{"formula": "HfZr2Pt3Ga3", "sg": "Amm2", "xc": "BEEF-vdW", "formation energy [eV per atom]": -0.91}
{"formula": "VGaF6", "sg": "R-3", "xc": "HSE12s", "volume [Å³ per atom]": 12.7}
{"formula": "Sr2GeN2F2", "sg": "P-3m1", "xc": "r2SCAN+D3(BJ)", "volume [Å³ per atom]": 18.5}
{"formula": "ordered Al0.4In0.4Ga0.2N", "sg": "R-3m", "xc": "PBEsol", "static dielectric constant": 37.7}
{"formula": "Ag2Au2SnPbO4", "sg": "C2", "xc": "PBEsol", "remark": "doubtful", "hole mass (harmonic mean over directions) [m_e]": 0.440}
{"formula": "VPd2Au", "sg": "Fmmm", "xc": "WC", "remark": "doubtful: it includes the strain energy of another functional's geometry", "formation energy [eV per atom]": -0.23}
{"formula": "ordered Sr0.25Ca0.75Te0.5S0.5", "sg": "Cmmm", "case": "+1.5% biaxial strain in the (001) plane", "xc": "PBEsol", "volume [Å³ per atom]": 28.7}
{"formula": "ordered AlP0.8As0.2", "sg": "I-4m2", "xc": "r²SCAN", "elastic constant C13 [GPa]": 65.05, "elastic constant C33 [GPa]": 133.7, "elastic constant C44 [GPa]": 65.58, "Poisson's ratio (Hill average)": 0.258, "Vickers hardness (empirical estimate) [GPa]": 7.662, "longitudinal speed of sound in a polycrystal [km/s]": 7.671}
{"formula": "In5Ge", "sg": "P2/m", "xc": "r2SCAN+D3(BJ)", "density of states within about 0.4 eV of the Fermi level [states/eV per atom]": 0.424}
{"formula": "LaTeO3F", "sg": "P-1", "case": "+1% uniaxial strain along [100], other dimensions held", "xc": "PBEsol", "remark": "without LO-TO splitting", "highest zone-center phonon [cm⁻¹]": 762}
{"formula": "BaZrCu", "sg": "P4/nmm", "xc": "HSE06", "remark": "without LO-TO splitting", "highest zone-center phonon [cm⁻¹]": 161}
{"formula": "In2Al", "sg": "P4/mmm", "xc": "SOGGA", "volume [Å³ per atom]": 23.0}
{"formula": "rock-salt ZnO", "sg": "Fm-3m", "case": "+0.5% uniaxial strain along [001]", "xc": "HSE06+BSE", "refractive index at 589 nm with excitons": 2.243, "experimental value": "unstrained ZnO (wurtzite, P63mc): refractive index = 2.029 (one of two listed values)"}
{"formula": "Zr4AsC2S", "sg": "P-6m2", "xc": "PBEsol", "lowest optical phonon at the zone centre (negative if imaginary) [cm⁻¹]": 106.7, "resistivity from phonons at 300 K (in the basal plane) [μΩ cm]": 25.06, "resistivity from phonons at 300 K (along c) [μΩ cm]": 52.01, "electron-phonon coupling constant λ": 0.338, "electrons' mean free path at 300 K [nm]": 7.032}
{"formula": "Al7P4Sb3", "sg": "R3m", "case": "on the lattice of Ga7P4Sb3", "xc": "r²SCAN", "lowest optical phonon at the zone centre (negative if imaginary) [cm⁻¹]": 37.12}
{"formula": "V3TiC4", "sg": "Cmmm", "xc": "r²SCAN", "density of states within about 0.2 eV of the Fermi level [states/eV per atom]": 0.504}
{"formula": "Ba5AsP7", "sg": "Cm", "xc": "PBEsol", "formation energy [eV per atom]": -0.85}
{"formula": "quaternary Heusler MnFeCoSi", "xc": "PBEsol+DMFT", "largest lasting moment of a d shell in the paramagnet [μB]": 3.007, "largest instantaneous moment of a d shell [μB]": 3.273}
{"formula": "ordered TiS0.5Se1.25Te0.25", "sg": "P3m1", "xc": "rVV10", "density of states within about 0.4 eV of the Fermi level [states/eV per atom]": 0.455, "shear modulus (Hill average) [GPa]": 22.08, "Young's modulus (Hill average) [GPa]": 55.29, "elastic constant C11 [GPa]": 104.7, "elastic constant C12 [GPa]": 27.07, "elastic constant C13 [GPa]": 15.85}
{"formula": "Sc4P3S", "sg": "Cmmm", "xc": "AM05+SOC", "calculated band gap [eV]": 0.00}
{"formula": "CrIr", "sg": "Pmma", "xc": "PBEsol+DMFT", "calculated band gap [eV]": 0.00}
{"formula": "TiPtS2Se2", "sg": "P3m1", "case": "-2% uniaxial strain along [1-100]", "xc": "r2SCAN+D3(BJ)", "lowest optical phonon at the zone centre (negative if imaginary) [cm⁻¹]": 29.18}
{"formula": "AlAu", "sg": "P-6m2", "case": "1 + 1 superlattice", "xc": "PBEsol", "resistivity times mean free path, ρλ (along c) [10⁻¹⁶ Ω m²]": 8.288}
{"formula": "Zr2TiSiO8", "sg": "Imm2", "xc": "revTPSS", "calculated band gap [eV]": 2.52}
{"formula": "Pt5GaP", "sg": "P4/mmm", "xc": "r²SCAN", "lowest optical phonon at the zone centre (negative if imaginary) [cm⁻¹]": 57.62}
{"formula": "Sc5InAlN7", "sg": "R3m", "xc": "PBEsol", "remark": "doubtful", "mean electronic relative permittivity": 9.810, "mean lattice thermal conductivity at 300 K [W/(m K)]": 11.59, "lattice thermal conductivity across the c axis at 300 K [W/(m K)]": 13.09, "lattice thermal conductivity along the c axis at 300 K [W/(m K)]": 8.582, "mean lattice thermal conductivity at 300 K with a single isotope of each element [W/(m K)]": 11.60, "long-wavelength refractive index (mean over directions)": 3.132}
{"formula": "MgY2SiO6", "sg": "R-3", "xc": "PBEsol", "elastic constant C44 [GPa]": 56.77, "Poisson's ratio (Hill average)": 0.314, "longitudinal speed of sound in a polycrystal [km/s]": 7.163, "transverse speed of sound in a polycrystal [km/s]": 3.731, "elastic Debye temperature [K]": 572.9}
{"formula": "ScZrN2", "sg": "C2/m", "xc": "vdW-DF3-opt2", "volume [Å³ per atom]": 11.6}
{"formula": "ordered Hg0.6Zn0.4Te", "sg": "R3m", "xc": "HISS+SOC", "calculated smallest direct gap [eV]": 0.516}
{"formula": "VAu", "sg": "P21/m", "xc": "PBEsol", "lowest optical phonon at the zone centre (negative if imaginary) [cm⁻¹]": 39.49}
{"formula": "Cs2AlF5 (dicesium pentafluoroaluminate)", "sg": "P4/mmm", "xc": "PET-MAD-S 1.6+D3(BJ) (machine-learned potential)", "bulk modulus [GPa]": 33}
{"formula": "NaHS (sodium sulfhydrate)", "sg": "I4/m", "xc": "r²SCAN", "remark": "without LO-TO splitting", "highest zone-center phonon [cm⁻¹]": 2521}